Q: What does hybrid DFT (HSE06) give for a (110)-oriented film of Ir4NiRh4 (about 11 Å thick (on the ordered crystal's own axes), with Pt for the outermost Ir)?
A: The DOS within ~0.2 eV of EF is 0.896 states/eV per atom.

Q: What does BEEF-vdW give for the (010) surface of TiIn2 (Cmmm) (13.1 Å film)?
A: The DOS within ~0.2 eV of EF is 0.547 states/eV per atom.

Q: What does DFT (LDA) give for a (100)-oriented film of Al7Ca3Mg2 (about 14 Å thick (on the ordered crystal's own axes), with Ga for the outermost Al) (remark: doubtful: a label or description may not fit the structure that was computed)?
A: The DOS within ~0.2 eV of EF is 0.447 states/eV per atom.

Q: What does DFT (PBEsol) give for a (010)-oriented film of AgPd8Zn2 (about 10 Å thick (on the ordered crystal's own axes), with Au for the outermost Pd) (remark: doubtful)?
A: The DOS within ~0.2 eV of EF is 0.714 states/eV per atom.